formula  space group  system  functional  maximum phase-matched effective nonlinear coefficient at 1550 nm [pm/V]  phase-matched figure of merit d_eff²/n³ at 1550 nm [pm²/V²]  orientationally averaged second-order non-linear coefficient d for a 1550 nm pump [pm/V]  maximum SHG coefficient d for all-parallel polarizations at 1550 nm [pm/V]
SrSn$_{2}$Cl$_{6}$  P3, #143  wavelength: 1550  at 1550 nm, r2SCAN carried to HSE06's gap by Miller's rule  2.98  1.00  4.16  5.97
NaVN$_{2}$  I$\bar{4}$2d, #122  wavelength: 1550  at 1550 nm, r2SCAN carried to HSE06's gap by Miller's rule  15.78  11.262  15.79  21.57